At the TPSS level, Al₂SeSBr₂ (Pm) shows a mean electron effective mass of 0.34 m_e. According to PBEsol, TiTaCu (P4/nmm) has a computed band gap of 0.00 eV. According to r²SCAN, AgPSe (Pnma) has a computed band gap of 0.00 eV. According to PBEsol, ordered In₀.₅Ga₀.₅P (P4̄2₁m) (m/n superlattice, m = 2, n = 2) has a computed band gap of 1.17 eV. Experimentally, In0.5Ga0.5P (phase not stated) has a band gap of 1.8 eV. According to rSCAN, ordered Ga₀.₅Al₀.₂₅In₀.₂₅O (R3̄m) (m/n superlattice, m = 1, n = 1) (remark: doubtful: it includes the strain energy of another functional's geometry) has a formation energy of -1.82 eV/atom. At the SevenNet-0 (machine-learned potential) level, Ca₂LuGeN (P4/mmm) shows an elastic constant C44 of 47.22 GPa, a highest zone-centre vibration of the computed cell of 315.6 cm⁻¹, a Poisson's ratio (Hill average) of 0.272, a longitudinal speed of sound in a polycrystal of 5.030 km/s, a transverse speed of sound in a polycrystal of 2.816 km/s and an elastic Debye temperature of 339.0 K. According to PBEsol+DMFT, NbMo2Ru3 (P-6m2) has a computed band gap of 0.00 eV. According to r²SCAN, LaZnAlGaGe (P4mm) (1 + 1 superlattice) has a density of states within about 0.4 eV of the Fermi level of 0.417 states/eV per atom. According to PBEsol, KRbGd2Se2S2 (P2/m) (1 + 1 superlattice) has a mean distance from Rb to its 6 nearest neighbours of 3.293 Å and a mean distance from K to its 6 nearest neighbours of 3.308 Å. According to HLE17, SrPtSnSiGe (P4mm) (1 + 1 superlattice) has a computed band gap of 0.00 eV. At the WC level, ScCoBC (Pmm2) (1 + 1 superlattice) (remark: doubtful: it includes the strain energy of another functional's geometry) shows a formation energy of -0.36 eV/atom. At the PBEsol level, ZnGePSb (Cc) shows a hole mass (harmonic mean over directions) of 0.095 m_e.